First-principles data

- one nitrogen atom introduced into the amorphous Ta36Si14N50 structure, averaged over cells: DFT-r2SCAN (remark: not checked against measurements; the glass itself settled at a site, which makes this unsure; a saddle's energy may be too low, if the glass itself settled; a cell of the glass isn't fully settled; exchange with the host's own atoms wasn't searched, and may be easier; a learned potential made the glass) zero-point correction to the activation energy of diffusion -0.04 eV
- one carbon atom introduced into the amorphous Ta36Si14N50 structure, averaged over cells: DFT-r2SCAN (remark: not checked against measurements; the glass itself settled at a site, which makes this unsure; a learned potential made the glass) zero-point correction to the activation energy of diffusion -0.02 eV